Calculated properties

- Sr<sub>3</sub>AuSn<sub>3</sub> (C2/m), (001) slab, outermost layer SrSn, subsurface SrSn, SrSn and SrSn: DFT-r2SCAN work function φ 3.23 eV
- beta-zinc tetraborate (0 1 0) surface, top layer O, then 2 B (out of B2O4), Zn, 4 O (out of B2O4) and 2 O: DFT-r2SCAN empty surface state depth below E<sub>C</sub> 1.83 eV, isotropic surface stress f (tensile positive) 1.0 N/m
- ScO2 (C2/m), N on O's site, site 4i at 0.4 0 0.55: DFT-HSE06 charge-state transition level (1+/0) referenced to the VBM 2.01 eV, charge-state transition level (1+/0) under the CBM 3.31 eV, charge-state transition level (0/1-) referenced to the VBM 2.59 eV, charge-state transition level (0/1-) under the CBM 2.73 eV
- defect chalcopyrite ZnGa<sub>2</sub>S<sub>4</sub> (I-4), (110) slab, outermost layer half a layer of GaS<sub>2</sub>, subsurface ZnGaS<sub>2</sub>: DFT-r2SCAN surface formation energy 0.74 J m⁻²